Q: What does LDA give for CdSn2ZnTe4 (C2/m)?
A: The volume is 27.4 Å³ per atom.

Q: What does r²SCAN+SOC give for Pb4Sn2S2Te3Se (C2) (remark: doubtful: it includes the strain energy of another functional's geometry)?
A: The formation energy is -0.41 eV per atom.

Q: What does PBEsol give for Ga2 Gd3 Ir6 Y1 (R3m, No. 160)?
A: The density of states within about 0.4 eV of the Fermi level is 0.639 states/eV per atom, the spin polarisation near the Fermi level is -1.11 %, the highest zone-centre vibration of the computed cell is 277.4 cm⁻¹, the largest spin moment on one atom is 6.982 μB and the energy of mixing from Y2Ir3Ga and Gd2Ir3Ga in the R-3m structure is 0.482 meV/atom.

Task: estimate the optB86b-vdW result for Mg2 Nb1 O6 Y1 (R3, No. 146) (remark: doubtful).
Answer: electron effective mass 2.09 electron masses

Q: What does WC give for Ge3 Si1 W2 (C2, No. 5)?
A: The density of states within about 0.2 eV of the Fermi level is 0.420 states/eV per atom.

Task: estimate the AM05 result for Hf2 Ru1 Zn1 (P4/mmm, No. 123).
Answer: volume 16.8 Å³ per atom

Q: What does PET-OMat-S (machine-learned potential) give for silver aluminum sulfide (P4̄m2, No. 115)?
A: The formation energy is -0.74 eV per atom.

Q: What does LDA give for La2 Mg1 Y1 (P4mm, No. 99) (+1.6% biaxial strain parallel to (001))?
A: The density of states within about 0.2 eV of the Fermi level is 1.216 states/eV per atom, the mean Fermi velocity is 2.908 10⁵ m/s, the energy relative to the unstrained cell is 1.158 meV/atom and the mean in-plane stress, positive in tension is 0.493 GPa.

Q: What does Hartree-Fock give for Hg2 Se4 Te1 Zn3 (R3m, No. 160) (-1% biaxial strain parallel to (0001))?
A: The volume is 28.6 Å³ per atom.

Task: estimate the r²SCAN+D3(BJ) result for Pt2 S3 Se3 Ta1 (P3m1, No. 156) (remark: without LO-TO splitting).
Answer: highest zone-center phonon 339 cm⁻¹

Task: estimate the LDA result for Ge1 Pb4 Sn3 (Amm2, No. 38) (remark: without LO-TO splitting).
Answer: highest zone-center phonon 197 cm⁻¹

Task: estimate the LDA result for Cs3 La3 S5 Te1 (Cm, No. 8) (remark: doubtful: it includes the strain energy of another functional's geometry).
Answer: formation energy -1.86 eV per atom

Q: What does r2SCAN give for Nb2VZn (P4/mmm)?
A: The density of states within about 0.2 eV of the Fermi level is 0.819 states/eV per atom, the mean Fermi velocity is 3.469 10⁵ m/s, the Drude plasma energy (mean over directions) is 4.788 eV, the Drude plasma energy (in the basal plane) is 5.013 eV, the Drude plasma energy (along c) is 4.303 eV and the resistivity times mean free path, ρλ (mean over directions) is 9.031 10⁻¹⁶ Ω m².

Q: What does HSE06 give for AlTeS (Cmcm) (at 4.5 GPa)?
A: The theoretical band gap is 0.00 eV.

Task: estimate the SCAN result for Mg4 S1 Se3 (R3m, No. 160).
Answer: theoretical smallest direct gap 3.307 eV

Task: estimate the PET-OMat-S (machine-learned potential) result for Cd2 Ga1 K1 Se4 (I4̄, No. 82).
Answer: formation energy -0.67 eV per atom

Q: What does PBEsol give for Mg5ZnS2Te4 (P3m1) (-1.2% biaxial strain in the (0001) plane)?
A: The theoretical band gap is 1.48 eV.

Q: What does HSE06 give for Nb1 Pt1 Si2 (P4/nmm, No. 129) (keeping the NbNiSi₂ lattice) (remark: without LO-TO splitting)?
A: The highest zone-center phonon is 425 cm⁻¹.

Q: What does PBEsol give for Cd2 Cu1 Ti6 (Fmmm, No. 69) (remark: doubtful: the cell and its end members may not have kept one structure)?
A: The energy of mixing from Ti2Cd and Ti2Cu in the I4/mmm structure is 39.48 meV/atom.

Q: What does PET-MAD-S 1.6 (machine-learned potential) give for TiPtAuLi (I-4m2) (remark: without LO-TO splitting)?
A: The highest zone-center phonon is 379 cm⁻¹.

Q: What does PBEsol give for Ge1 Ni1 Si1 (F4̄3m, No. 216)?
A: The phonon-limited resistivity at 300 K is 10.9 μΩ cm.

Task: estimate the LDA result for Bi2 Cs2 K2 Zn1 (R3̄m, No. 166).
Answer: lowest optical phonon at the zone centre (negative if imaginary) 19.62 cm⁻¹

Q: What does TM give for As2 C2 Ta1 Ti3 (P3m1, No. 156)?
A: The density of states within about 0.2 eV of the Fermi level is 0.497 states/eV per atom.

Q: What does HISS give for eta-Hf₃N₂ (R3̄m, No. 166)?
A: The density of states within about 0.2 eV of the Fermi level is 0.183 states/eV per atom.